First-principles data

Task: estimate the DFT-HSE06 result for Y2Sc12In2SiN15 (space group P-1).
Answer: theoretical max. energy gap near EF 0.442 eV and theoretical HOMO-LUMO gap 0.000 eV

Task: estimate the r2SCAN+rVV10 result for Cr substituting for Mo (site 2 of 2) in Mo3VSe8 (space group P-6m2) (1 in 9) (remark: doubtful).
Answer: lattice constant a 3.316 Å, cell length c 25.96 Å, average bond length at the dopant site (6 nearest neighbors) 2.466 Å and volumetric strain based on volume per atom -0.302 %

Task: estimate the HISS result for a sheet of Ca2FeO3Br (space group P4/nmm) (2 layers) (remark: not the ground state).
Answer: total magnetic moment per atom 0.71 μB/atom

Q: What does DFT-r2SCAN give for iodine substituting for selenium in Zn3Se2Te (space group Imm2) (substituted fraction x = 1/10)?
A: The ΔE_sub is 2.17 eV.

Task: estimate the r2SCAN+D3(BJ) result for Pt3GaO8 (space group R-3m).
Answer: DOS within ~0.4 eV of EF 0.597 states/eV per atom

Task: estimate the HSEsol result for the Pd3Ag4(100) surface (space group Immm) (5.6 Å thick film) (remark: doubtful: it includes the strain energy of another functional's geometry).
Answer: E_surf 1.41 J m⁻²

Task: estimate the DFT-HSE06 result for a film with its surfaces parallel to the (11-20) planes of W2C (≈10 Å thick, W → V substitution at the outermost W sites).
Answer: theoretical electronic band gap 0.00 eV

Q: What does HSEsol give for Mg2Cd5STe6 (space group Cm)?
A: The theoretical max. energy gap near EF is 1.700 eV and the theoretical HOMO-LUMO gap is 1.700 eV.

Task: estimate the DFT-PBEsol result for the CsMnBiCl6(11-20) surface (space group P312) (6.8 Å thick film).
Answer: largest local spin magnetic moment μ_spin 4.222 Bohr magnetons

Task: estimate the DFT-HSE06 result for Pt2Al (space group I4/mmm).
Answer: DOS within ~0.4 eV of EF 0.299 states/eV per atom

Task: estimate the DFT-r2SCAN result for the neutral silicon vacancy (5-fold site) in Ca2MgPt4Si3 (space group P-4m2) (cell size N_atoms = 30).
Answer: DOS within ~0.4 eV of EF 0.469 states/eV per atom

Task: estimate the DFT-PBEsol result for ordered Cs0.5Rb0.5NaCuP (space group Pm).
Answer: vt (polycrystal) 1.722 km s⁻¹ and Debye characteristic temperature from elastic data 191.4 K

Task: estimate the DFT-r2SCAN result for F substituting for O (next to 1 Cr) in In2CrTeO8 (space group Cmmm) (1 in 16).
Answer: total magnetic moment per cell 5 Bohr magnetons and largest local spin magnetic moment μ_spin 2.477 Bohr magnetons

Q: What does DFT-HSE06 give for the SrCaAg(100) surface (space group I4mm) (9.5 Å thick film)?
A: The vacuum work function is 3.02 eV.

Task: estimate the mTASK result for the Ba2GeO2Te2(110) surface (space group P2_1/m) (9.3 Å thick film).
Answer: theoretical lowest direct bandgap 1.719 eV

Q: What does DFT-r2SCAN give for the (010) surface of La4CoCl5 (space group C2/m) (8.7 Å film)?
A: The E_surf is 0.58 J m⁻².